First-principles data

Calculations on Ge2SeTe (R3m) (+1% biaxial strain in the (0001) plane) with r2SCAN+rVV10 yield a calculated smallest direct gap of 1.171 eV.